{"formula": "trigonal ordered Hf0.5Ti2.5C2", "sg": "P3m1", "xc": "HSE12s", "theoretical energy band gap [eV]": 0.00}
{"formula": "tetragonal SrSc4Ga5", "sg": "P4/mmm", "xc": "PET-OMAD-S (machine-learned potential)", "ΔH_f [eV/atom]": -0.57}
{"formula": "triclinic C10H6Cl2N2S2", "sg": "P-1", "case": "at 3 gigapascals", "xc": "GW (G₀W₀@r²SCAN)", "theoretical energy band gap [eV]": 3.85}
{"formula": "cubic Ag4TeO4S", "sg": "P2_13", "xc": "GGA-PBEsol", "effective mass of electrons [mₑ]": 0.34}
{"formula": "trigonal Ti3VC2P2", "sg": "P-3m1", "case": "uniaxial ε_[0001] = +3.6%, ε_⊥ = 0", "xc": "r²SCAN", "mean nearest-neighbour (NN) spacing [Å]": 2.243, "shortest center-to-vertex distance in the V coordination polyhedron [Å]": 2.129, "longest V bond length in the first coordination shell [Å]": 2.129}
{"formula": "monoclinic CaO2", "sg": "C2/c", "xc": "HSE", "theoretical lowest direct band-gap energy E_dir [eV]": 5.425}
{"formula": "rhombohedral HfTaV2O6", "sg": "R3", "case": "at 15 gigapascals", "xc": "r²SCAN", "net magnetization [μ_B/atom]": 0.10}
{"formula": "Fe2PtNiN", "sg": "P4/mmm", "case": "at 10 GPa", "xc": "GGA-PBEsol", "C13 [GPa]": 197.5, "C33 [GPa]": 498.7, "C44 [GPa]": 101.5, "largest atomic spin magnetic moment [μB]": 2.354, "VRH Poisson's ratio": 0.324, "v_L (polycrystal) [km/s]": 6.064}